DFT results

We ran Boltzmann equation in PET-OMat, on a structure that the potential relaxed and DFT didn't on barium manganese arsenide (BaMn2As2) (space group I4/mmm) (temperature: 300) and found that its share of the lattice thermal conductivity that is tunnelling between modes at 300 K by the Boltzmann equation in a learned potential is 1.17 %, its share of the heat-carrying phonons' scattering that is by four-phonon collisions at 300 K by the Boltzmann equation in a learned potential is 13.7 %, its free path beyond which half of the heat is carried at 300 K by the Boltzmann equation in a learned potential is 29.0 nm, its lattice thermal conductivity along a at 300 K by the Boltzmann equation in a learned potential is 6.91 W/(m K), its lattice thermal conductivity along b at 300 K by the Boltzmann equation in a learned potential is 6.91 W/(m K) and its lattice thermal conductivity along c at 300 K by the Boltzmann equation in a learned potential is 5.48 W/(m K).